| Compound | Symmetry | Case | Method | Remark | Result |
|---|---|---|---|---|---|
| CH2CNH adsorbed on RuAl(110) exposing both Al and Ru atoms | - | - | detailed balance with unit sticking on RPBE//rev-vdW-DF2 | the same calculation in rev-vdW-DF2 missed its lab check on binding energies | log10 of the thermal desorption rate constant k_des in s⁻¹ at 200 °C 2.3; log10 of the thermal desorption rate constant k_des in s⁻¹ at 300 °C 5.1; log10 of the thermal desorption rate constant k_des in s⁻¹ at 400 °C 7.0 |
| reaction Ti(CH3)2Cp2* → Ti(CH3)2(Cp)* + (Cp)* on Si-terminated C54-TiSi2(111) precovered with 5.5 I per nm² | - | in-plane cell area 1.82 nm² | rev-vdW-DF2 | DFT didn't follow the whole path | length of the breaking Ti-C bond in the transition state 3.06 Å; ν‡ (magnitude of the imaginary frequency, fixed slab) 38 cm^-1; net Bader charge on the adsorbate in the activated complex -0.04 e; zero-point vibrational energy correction to the forward reaction barrier -0.08 eV |
| β-trisilicon tetranitride | P6_3/m | interstitial iridium (Ir(i)), defect charge of -3 | DFT (r2SCAN) | - | Bader charge on a single Si atom at 2.3 Å from the defect centre 2.93 e; average Bader charge of 2 Si atoms 2.4 Å from the defect center (lower-valued of 2 types at that distance) 2.83 e; net Bader charge of one silicon atom located 2.4 Å from the center of the defect, for the higher-valued of 2 kinds of site there 2.99 e; Bader charge on a single N atom at 2.6 Å from the defect centre -2.28 e; Bader charge on a single N atom at 2.7 Å from the defect centre -2.30 e; Bader charge on a single N atom at 2.8 Å from the defect centre -2.27 e |
| BaF2(111) | - | reaction Ba* + F* + HNMe2(g) → Ba(NMe2)* + HF(g) at a top Ba atom (originally bonded to 7 F), 1.48 nm² cell | ωB97M-V//r2SCAN+rVV10 | not checked against measurements | ΔE of ligand uptake 2.22 eV |
| hexagonal germanium(IV) oxide | - | substitutional yttrium on the germanium site next to substitutional silicon on the germanium site (Y(Ge)–Si(Ge)), charge 0, spin 1/2, about C1 symmetry, nucleus: Ge with 4 O at 1.73 to 1.80 Å, 1.8 Å from the atom with the most spin | DD-PBE0 on HSE06 geometries | a lower, rearranged state exists | e²qQ/h of ⁷³Ge -20.1 MHz; atomic spin population (Voronoi partitioning) -0.008 electrons |
| hexagonal lanthanum sesquioxide | - | oxygen self-interstitial (O(i)), total spin moment of 0 μB in the 0 charge state and 1 μB in the -1 charge state, with a metastable structure in the -1 charge state | HISS | one charge is never the lowest (negative U); the host itself traps this carrier about as well; this method missed its lab check | transition level ε(0/-1) measured from the VBM 5.63 eV; transition level ε(0/-1) measured down from the CBM 0.26 eV |
| α-cristobalite SiO2(101) at a hydroxyl coverage of 4.9 nm⁻² (one OH per silanol Si) | - | reaction Ge-O-H* + GaMe3 → Ge-O-GaMe2* + CH4 (next cycle's ligand exchange; following O-H* + GeCl4 → O-GeCl3* + HCl and then O-GeCl3* + H2O → O-GeCl2(OH)* + HCl and then O-GeCl2(OH)* + H2O → O-GeCl(OH)2* + HCl and then O-GeCl(OH)2* + H2O → O-Ge(OH)3* + HCl; the grafted Ge is bonded to one O of the surface), in-plane supercell area of 1.63 nm² | r2SCAN+rVV10 | charges from the smooth valence density | Bader charge on the reacting O atom in the transition state -1.25 e; Bader charge on the reacting H atom in the transition state 0.47 e; Bader charge on the reacting Ga atom in the transition state 1.38 e; Bader charge on the reacting C atom in the transition state -0.50 e |
| the reaction Al(N(CH3)2)(acac)* → Al(acac)* + N(CH3)2* on Al/Cu-terminated η2-CuAl(001) (axes b < c < a) | - | acac: acetylacetonate | harmonic transition-state theory on RPBE//rev-vdW-DF2 | the saddle has no imaginary mode on a rigid slab | 200 °C forward rate constant, log10(k/s⁻¹) 2.8; 300 °C forward rate constant, log10(k/s⁻¹) 4.7; 400 °C forward rate constant, log10(k/s⁻¹) 6.1; log10 of the site-normalized backward rate constant in s⁻¹ at unit coverages, 300 °C 7.7 |
| an extra O atom in amorphous Cu50Zr50 | - | mean over cells, at the most stable site | DFT (r2SCAN) | a most stable site has a host atom moved to another place, and a lower one may have been missed; a learned potential made the glass | O–host nearest-neighbor distance 2.21 Å; coordination number of O 6 |
| a regular Zn-O bond near the interface of amorphous Al2O3 on amorphous In3GaZn2O8 | - | 0.6 Å into the amorphous In3GaZn2O8 from interface 2, total charge 0, reaction: Zn-O + H2 → Zn-H + H-O | HISS | one path at one site in one model; may include a change elsewhere in the stack; the top is that of the reactants' approach, before the bond breaks; the reactants have a lower arrangement; not checked against measurements | forward reaction barrier 0.17 eV |
| Ta at the Σ5 (001) twist grain boundary in fcc Cu | - | one segregated atom for every 0.64 nm² of boundary | DFT (PBEsol) | the same calculation in r2SCAN missed its lab check | segregation energy at the most stable site, relative to a substitutional site in bulk Cu (negative = favorable segregation) -0.49 eV |
| IrAl | Pm-3m | random distribution of Si on the Al sublattice, 11.8 defects per 100 lattice sites, i.e. 24% of the Al sublattice | LDA on PBEsol geometries | a cell changed shape, which a film might not allow | density of states at the Fermi level 0.24 states/(eV atom) |
| aqueous [Fe(C2H3N3)2(OH)(H2O)3]²⁺ | - | octahedral, sextet, ligand bound by 2 ring N, protonated at ring N ×2; ligand, in any protonation state: 1,2,4-triazole | B3LYP-D4/C-PCM with 12 explicit outer waters | - | mean length of the bonds between Fe and the ligand's endocyclic N 2.140 Å; average Fe–OH bond length 1.855 Å; average Fe–OH₂ bond length 2.120 Å; hydrogen-bond number N_HB (donor: solute, acceptor: outer waters) 8; n_HB accepted from outer-shell waters 2 |
| sublimation Al2(NHtBu)2(NMe2)4(s) → Al2(NHtBu)2(NMe2)4(g) | - | P21/c molecular crystal with 2 formula units in the primitive unit cell | PBE0-D4//rev-vdW-DF2 | the same calculation in rev-vdW-DF2 missed its lab check on differences between like compounds | heat of sublimation at 298 K 104.5 kJ/mol |
| baddeleyite-type hafnium(IV) oxide | - | substitutional sulfur on the oxygen site next to substitutional magnesium on the hafnium site (S(O)–Mg(Hf)), charge 0, on the O site with 3 Hf at 2.04 to 2.14 Å, atom: O with 1 S at 1.70 Å, 1 Mg at 2.10 Å and 2 Hf at 2.20 to 2.45 Å, 1.7 Å from the defect | HSE06 ΔSCF on r2SCAN geometries | such values missed their lab check | oxygen 1s core-electron binding energy minus its value at the same site in the defect-free lattice 1.71 eV; O 1s core-level binding energy shift relative to the average over O sites in the perfect crystal 1.46 eV |
| aqueous-phase scission of the germanium–silicon bond in Ge(SiH3)2F-SiH3 (a molecular model for SiGe) by the OH⁻ ion | - | 3 extra explicit H2O, [etchant] = 1 M, associative pathway | LC-ωPBE-D3(BJ)/SMD//B3LYP-D4 | this method missed its lab check; the change with temperature is unreliable; ωB97M-V's barriers for Ge and SiGe are far above those from measured etch rates | log10 of the pseudo-first-order Eyring rate constant per bond in s⁻¹ at 80 °C and 1 mol/L etchant -5.4 |
| MgO | Fm-3m | Li on Mg's site next to Li on Mg's site, in its lowest form at each charge | hybrid DFT (HSE06) | the supercell may bias an open shell's anisotropy; not checked against measurements | defect level E(0/-1) − E_v, hydrostatic strain with ΔV/V₀ = -1.5% 0.589 eV; defect level E(0/-1) − E_v, hydrostatic strain with ΔV/V₀ = +1.5% 0.602 eV; defect level (0/-1) above E_v with -2% biaxial strain in the (001) plane, in the energetically preferred orientation 0.556 eV; defect level (0/-1) above E_v with +2% biaxial strain in the (001) plane, in the energetically preferred orientation 0.611 eV; Fermi level above E_V at which the stable charge state changes between 0 and -1, for the lowest-energy defect orientation at -1% strain under uniaxial stress along [110] 0.569 eV; Fermi level above E_V at which the stable charge state changes between 0 and -1, for the lowest-energy defect orientation at +1% strain under uniaxial stress along [110] 0.588 eV |
| unfunctionalized AlN(10-10) | - | ordered monolayer of the carboxylic acid C19H38O2 (R-COOH → RCOO* + H*, R = octadecyl, H* on a surface anion), surface density 4.32 molecules per nm², 2 in each cell | rev-vdW-DF2 | not checked against measurements | reaction energy per molecule relative to the uncoated surface and gas-phase molecules (negative = favorable) -5.39 eV; grafting energy per unit area from the vapour onto the ungrafted surface (negative = favourable) -23.3 eV/nm² |
| adsorbed NO on Ru(0001) bearing 1.3 preadsorbed 2,4-dimethylpentadienyl (dmpd) groups per nm² | - | 1.59 nm² cell, dmpd: 2,4-dimethylpentadienyl | RPBE//rev-vdW-DF2 | the same calculation in rev-vdW-DF2 missed its lab check on clean surfaces | E_ad (negative = bound) -2.35 eV |
| biaxially strained (−3.0%) clean Si(001)-(2×1) | - | reaction N (adatom) + Si (top layer) → N (top layer) + Si (adatom) (incorporation of an adatom), A = 2.22 nm² per surface cell | r2SCAN+rVV10 | not checked against measurements | energy change on incorporation (negative if favorable) -0.94 eV |
| gaseous SnCl(NH2)3 | - | name: triamidochlorotin | G0W0@ωB97X-D3(BJ)//ωB97X-D3(BJ) | - | binding energy of occupied level 1, counted from the highest, with levels of like energy grouped 10.3 eV |
| molybdenum (Mo) | Im-3m | interstitial O paired with Cu substituting for Mo, 108 atoms in the defect-free supercell | DFT (r2SCAN) | - | Cu–O distance in the lowest-energy configuration found 1.96 Å |
| P in place of Al at the NiAl(110)/AlN(000-1) (wurtzite, N-terminated) coincidence interface | - | areal solute density 1/0.93 nm⁻², commensurate 8:11 surface cells, θ = 12.4°, ε(AlN) = 3.7%, -2.7% | DFT (PBEsol) | not checked against measurements; an idealized interface, with no sites tried inside the AlN | energy of the solute at its most stable segregation site minus that on a substitutional site in bulk NiAl -0.82 eV |
| a-In-Ga-O (cation ratio In:Ga = 3:1) | - | In atom (bonded to 5 O; 3.56 Å from the defect) at an O vacancy holding two H (charge +2; as one H on metal and a hydroxyl; the missing O was bonded to 3 In and 1 Ga; nearest metals In at 2.1 Å, Ga at 2.2 Å, In at 2.2 Å, In at 2.5 Å and In at 3.4 Å) | HSE06 on r2SCAN geometries | such values missed their lab check, which had only other elements; a learned potential made the glass | indium-115 quadrupolar coupling C_Q -289 MHz |